{"formula": "gaseous Cr(CO)4(OH2)⁺", "case": "quartet, cation of: aquatetracarbonylchromium", "xc": "B2GP-PLYP-D3(BJ)//ωB97X-D3(BJ)", "remark": "a ground state's spin is unsure; spin-contaminated", "electronic energy of the doublet relative to the quartet [eV]": -0.29, "electronic energy of the sextet relative to the quartet [eV]": 0.36}
{"formula": "diamond cubic Si", "case": "gold–tellurium defect pair (AuSi–TeSi), in its lowest form at each charge", "xc": "HSE06", "lowest principal value of the elastic dipole (positive if it expands the crystal) (charge -1, Fermi level at the valence band top) [eV]": 8.5, "middle principal value of the elastic dipole (positive if it expands the crystal) (charge -1, Fermi level at the valence band top) [eV]": 10.3, "highest principal value of the elastic dipole (positive if it expands the crystal) (charge -1, Fermi level at the valence band top) [eV]": 10.3}
{"formula": "quartz (SiO₂)", "sg": "#154", "case": "gallium–magnesium defect pair (GaSi–MgSi), charge 0, spin 1/2, about C1 symmetry, nucleus: O with 1 O at 1.33 Å and 1 Mg at 2.13 Å, part of the defect and with the most spin", "xc": "HSE06", "net p spin on the atom (in its PAW sphere) [electrons]": 0.550}
{"formula": "SiF₄ adsorbate on Si-terminated TaSi₂(101̄2) bearing 3.9 Cl atoms nm⁻²", "case": "1.53 nm² cell", "xc": "optB88-vdW//rev-vdW-DF2", "remark": "the same calculation in rev-vdW-DF2 missed its lab check on clean surfaces", "adsorption energy (negative if bound) [eV]": -0.36, "change in adsorption energy from the clean surface (positive if weaker) [eV]": -0.06}
{"formula": "Ga₇AlAs₈", "sg": "#216", "case": "carbon in an interstitial position (Cᵢ), an ordered alloy", "xc": "r2SCAN with HSE06 band edges", "remark": "a lower state may be missing", "zero phonon line (hole capture at charge -1) [eV]": 0.98, "relaxation energy (hole capture at charge -1) [eV]": 0.34, "mean phonon energy (hole capture at charge -1) [meV]": 33, "lower bound on the Huang Rhys factor (hole capture at charge -1)": 10.1, "classical barrier to nonradiative capture (hole capture at charge -1) [eV]": 0.31, "emission width at 300 K (hole capture at charge -1) [eV]": 0.33}
{"formula": "amorphous Ga-Zn oxide (Ga:Zn = 2:1)", "case": "O atom (bonded to 3 Ga; 3.07 Å from the defect) at interstitial H (charge +1; as a hydroxyl; nearest metals Ga at 2.4 Å, Ga at 2.4 Å, Ga at 2.6 Å, Ga at 2.9 Å and Ga at 2.9 Å)", "xc": "r²SCAN", "remark": "not checked against measurements; a learned potential made the glass; includes a lasting rearrangement of the glass; without the cell's charged background, about 0.2 eV higher per unit of positive charge; with the core hole its sign may differ", "initial-state O 1s binding-energy shift (relative to its element's mean in the defect-free film) [eV]": 0.60, "initial-state O 1s binding-energy shift (relative to the same atom without the defect) [eV]": -0.07}
{"formula": "CoSi2", "case": "A step (close-packed, with a square microfacet) on the (111) surface, fluorite structure, unreconstructed, one layer high", "xc": "r2SCAN+rVV10 on rescaled PBEsol geometries", "remark": "not checked against measurements; not resolved from the numerical error", "step-step repulsion coefficient A (in an energy per length of A/w² for terraces of width w) [meV Å]": 677}
{"formula": "V_P near the interface of HfO₂ with the In-terminated (001) face of InP", "case": "8.0 Å into the InP from interface 1, the upper cation-terminated (001) face of InP against HfO2, at a site bonded to 4 In", "xc": "r²SCAN", "remark": "one site in one model; not converged with the cell's size; the same calculation in HSE06 missed its lab check", "transition level above valence band of InP (+1/-1) [eV]": 0.76}
{"formula": "amorphous In-Zn oxide (In:Zn = 1:2)", "case": "In atom (bonded to 6 O; 2.79 Å from the defect) at interstitial H (charge +1; as a hydroxyl; nearest metals Zn at 2.2 Å, Zn at 2.5 Å, In at 2.6 Å, In at 2.6 Å and In at 2.8 Å)", "xc": "r²SCAN", "remark": "not checked against measurements; a learned potential made the glass; without the cell's charged background, about 0.2 eV higher per unit of positive charge; with the core hole its sign may differ", "initial-state In 1s binding-energy shift (relative to its element's mean in the defect-free film) [eV]": 0.15, "initial-state In 1s binding-energy shift (relative to the same atom without the defect) [eV]": 0.34}
{"formula": "non-crystalline In-Ga oxide of metal composition In:Ga = 1:1", "case": "O atom (neighbours Ga at 1.83 Å (which has 4 O), Ga at 1.86 Å (5 O), Ga at 2.05 Å (5 O); H at 2.28 Å; 2.28 Å from the defect) at interstitial H (charge -1; as H on metal; nearest metals Ga at 1.5 Å, Ga at 1.7 Å, Ga at 2.9 Å, In at 3.0 Å and In at 3.3 Å)", "xc": "HSE06 on r2SCAN geometries", "remark": "such values missed their lab check; a learned potential made the glass; usually not the lowest form at this charge", "quadrupole coupling C_Q of ¹⁷O [MHz]": 6.03, "field-gradient asymmetry η": 0.49}
{"formula": "wz-AlN:Ga,Y with 4.17% Ga and 4.17% Y as percentages of all cation sites", "case": "stress-free, one quasi-random Al44Ga2Y2N48 cell, lowest unconstrained path found for polarization reversal in 48 formula units", "xc": "HSE06 on r2SCAN+rVV10 geometries", "remark": "not checked against measurements", "switching barrier [meV per formula unit]": 82.6}
{"formula": "F interstitial in amorphous In-Ga-Zn-O (In:Ga:Zn = 1:3:2)", "case": "charge -1, as a fluoride ion, with F bonded to Zn at 1.95 Å, Ga at 1.98 Å", "xc": "r²SCAN", "remark": "a learned potential made the glass", "highest harmonic wavenumber of the defect's atoms, with the host held [cm-1]": 462, "Bader charge of that F [e]": -0.81}